First-principles data

- P4Ta3V [Pmm2, #25]: DFT (PBEsol) (remark: doubtful: it includes the strain energy of another functional's geometry) formation energy per atom -0.97 eV/atom
- Cd2SSe [P3m1, #156]: DFT (PBE) (remark: doubtful) static dielectric constant ε0 11.3
- Ga2Ge2Se5 [P-3m1, #164]: r2SCAN meta-GGA (remark: doubtful: it includes the strain energy of another functional's geometry) formation energy per atom -0.34 eV/atom
- Pb7S5Te2 [C2/m, #12], -1.5% strain applied along the [010] axis: DFT (PBEsol) mean atomic volume 27.6 Å^3/atom
- AgO6TiV2 [Cm, #8]: DFT (PBEsol) formation energy per atom -2.20 eV/atom
- L12 Pt3Sn: DFT (PBE) (remark: without LO-TO splitting) highest-frequency Γ mode without LO–TO splitting 164 cm⁻¹
- SeTe5Zn6 [P3m1, #156]: DFT (PBEsol) mean atomic volume 27.0 Å^3/atom
- HfO4V [I41md, #109]: r2SCAN meta-GGA magnetization M 0.17 μ_B/atom